First-principles data

We ran DD-r2SCAN on Re on Hf's site in monoclinic HfO2 in P21/c (net spin 2 μB at charge +1 and 3 μB at charge 0) (remark: a lower electronic state was found; the host also self-traps holes; such barriers missed their lab check, and real ones can be far lower) and found that its Eb (Marcus), hole capture, q = 0 is 0.43 eV.

When substitutional Pd on the Ga site (Pd(Ga)) in wurtzite GaN (total spin moment of 3 μB in the 0 charge state and 2 μB in the -1 charge state) is calculated with HSE06 hybrid DFT (remark: such barriers missed their lab check, and real ones can be far lower), the Marcus barrier for conduction-band electron capture by the 0 charge state is 0.27 eV, the classical h⁺ capture barrier (CCD curve crossing, q_initial = -1) is 1.52 eV and the Eb (Marcus), hole capture, q = -1 is 1.25 eV.

We ran HSE06 hybrid DFT on Ir at an interstitial site (Ir(i)) in 4H-SiC (total spin moment of 0 μB in the +3 charge state and 1 μB in the +2 charge state) (remark: one charge is never the lowest (negative U); the carrier changes its orbital on the way; such barriers missed their lab check, and real ones can be far lower) and found that its Marcus barrier for conduction-band electron capture by the +3 charge state is 1.15 eV, its classical h⁺ capture barrier (CCD curve crossing, q_initial = +2) is 0.23 eV and its Eb (Marcus), hole capture, q = +2 is 0.43 eV.

When Se on Si's site next to a vacancy of Si in diamond cubic Si in Fd-3m (net spin 1 μB at charge +1 and 2 μB at charge 0) is calculated with r2SCAN meta-GGA (remark: the spin is unsure; the carrier changes its orbital on the way; such barriers missed their lab check, and real ones can be far lower), the Marcus barrier for conduction-band electron capture by the +1 charge state is 0.11 eV and the Eb (Marcus), hole capture, q = 0 is 0.03 eV.

We ran DD-r2SCAN on substitutional Ge on the N site (Ge(N)) in beta-Si3N4 (nitrogen site having 3 silicon neighbours, mean distance 1.74 Å, excess of spin-up over spin-down worth 1 μB at charge 0 and 0 μB at charge -1, charge 0 relaxed to a metastable form) (remark: one charge is never the lowest (negative U); it has rearranged away from the named sites; one vibration describes it poorly; such barriers missed their lab check, and real ones can be far lower) and found that its Marcus barrier for conduction-band electron capture by the 0 charge state is 1.29 eV.